First-principles data

* Σ53 (950)[001] symmetric tilt grain boundary in fcc Cu: r2SCAN meta-GGA closest Cu-Cu approach 2.27 Å